Simulation summary

## amorphous Si₃N₄ surface with 4.3 NH₂ nm⁻² and 4.3 NH nm⁻², reaction SiH2I2 → SiH2I* + I*, 1.16 nm² cell, gas at 10 Pa
transition-state theory on r²SCAN+rVV10 results
remark: this method missed its lab check on sticking probabilities; its edge-sharing tetrahedra may be unusually reactive; one patch of a glass that a learned potential made; the adsorbed molecule has a nearly broken bond; the slab has a lower form; with estimated vibrations
log10(A / s⁻¹) for the reaction from the adsorbed state at 250 °C: 11.7
log10 k_fwd (k_fwd in s⁻¹, adsorbed reactant) at 250 °C: 2.8

## AlN(10-10), with one NH2 on each top Al and one H on each top N, reaction N-H* + AlBr3 → N-AlBr2* + HBr (first ligand exchange), 0.93 nm² cell
transition-state theory on ωB97M-V//r²SCAN+rVV10 results
remark: r2SCAN+rVV10 missed its lab check on barriers; the products lie above the transition state
log10 of the rate constant in s⁻¹ from the adsorbed state at 100 °C: 4.2
log10 of the rate constant in s⁻¹ from the adsorbed state at 200 °C: 5.9
log10 of the rate constant in s⁻¹ from the adsorbed state at 300 °C: 6.9
log10 of the rate constant in s⁻¹ from the adsorbed state at 400 °C: 7.6

## CSi (space group P6₃mc), 4H polytype, in shear on (11-22) along [11-2-3], other stresses relaxed
DFT-r2SCAN results
strain energy at 35% shear strain: 828.4 meV per atom

## t-ZrO₂:Sc (P42/nmc) with 6.25% Sc on the cation sublattice and 1.56% charge-compensating V_O on the O sublattice, clamped to the polar phase's (111) plane at +2% biaxial strain, in its own lowest orientation, one quasi-random Zr30Sc2O63 cell
DFT (LDA) results
remark: the same calculation in r2SCAN+rVV10 missed its lab check; the tetragonal cell is distorted, and is tetragonal only on average
⟨ε^S⟩, static relative permittivity: 34.0
out-of-plane static permittivity at fixed strain, fourfold axis about 55° from the film normal: 27.8
lowest principal static κ at fixed strain: 21.1
intermediate principal static dielectric constant at constant strain: 35.1
highest principal static k value at fixed strain: 45.9

## clean RuAl(110) surface, C atom (bonded to 2 H, C and Ru; one of 2 alike) of intact adsorbed tricarbonyl(2,3-dimethylbutadiene)ruthenium, coverage 1.00 per nm²
PBEsol ΔSCF on r²SCAN+rVV10 geometries results
remark: not checked against measurements; at best metastable, as a reacted form is lower
core-level C 1s binding-energy shift (relative to C bonded to 2 H, C and Ru in gaseous Ru(dmbd)(CO)3, after adding the adsorbate-free surface's work function): -1.35 eV

## a 5-atom Ir cluster on α-cristobalite SiO2(101) with 4.9 F per nm²
r²SCAN+rVV10 results
remark: this method missed its lab check; reactions weren't searched for, so a lower one may exist
energy difference E(surface bonds broken) − E(lowest intact form): 0.03 eV

## gas-phase dissociative ionization e⁻ + Se(iPr)Cl → Se(iPr)⁺ + Cl + 2 e⁻
B2GP-PLYP-D3(BJ)//ωB97X-D3(BJ) results
remark: not checked against measurements
reaction threshold energy from thermochemistry at 0 K: 11.13 eV

## decomposition of surface-bound MoO₂Cl₂ to surface-bound MoO₂Cl and Cl on Mo(110) already carrying 5.3 Cl adatoms per nm², 1.12 nm² cell
harmonic transition-state theory on RPBE//rev-vdW-DF2 results
remark: the layer rearranges into a higher form than its reference, and a lower one may exist; may be too fast, as any rise to the separated fragments isn't counted
log10 of the reactive sticking coefficient at 300 °C, neglecting site blocking by the layer: 0.0

## oxygen-vacancy–nitrogen complex near the interface of an amorphous HfO₂ film on amorphous InGaZn₄O₇, 6.7 Å into the amorphous InGaZn4O7 from interface 1
DFT-HSE06 results
remark: one site in one model; this method missed its lab check
Fermi-contact term A_iso for N-14, atom of highest spin density, q = 0: 28.2 MHz

## ferroelectric o-phase (Pca21) Hf₀.₅Zr₀.₅O₂ (001) layer between two grounded Ti-terminated TiN (111) contacts, 8 cation planes thick, ordered alloy, rock-salt TiN strained to fit the film, abrupt single-domain model, polarization counted from cubic fluorite, with Ti in place of all the outermost cations at its top interface, polarized away from the top interface
r²SCAN+rVV10 results
remark: not checked against measurements; the film became distorted at an interface
through-thickness electric field in the film (positive along P, negative against it): -4.6 MV/cm

## Al on Ga's site with added H near the interface of amorphous SiO2 on amorphous InGaZnO4, 0.3 Å into the amorphous InGaZnO4 from interface 1
DFT-r2SCAN results
remark: one site in one model; this method missed its lab check
O-H bond length, charge state +1: 1.010 angstrom
harmonic-approximation O-H stretch wavenumber ν̃ at q = +1: 2825 cm⁻¹
anharmonic O-H stretch vibration wavenumber, q = +1: 2353 cm⁻¹
harmonic ω(O-D) at charge state +1: 2056 cm⁻¹
anharmonic fundamental O–²H stretch wavenumber, charge state +1: 1811 cm⁻¹

## the gas-phase oxidative addition Mo(CH2CHCH2)Cp(CO) + CH3OH → MoH(CH2CHCH2)(CH3O)Cp(CO)
ωB97X-D3(BJ) results
ΔS of reaction at 1 bar and 298 K: -185.9 J/(mol K)
zero-point energy correction to the reaction enthalpy: 2.5 kJ/mol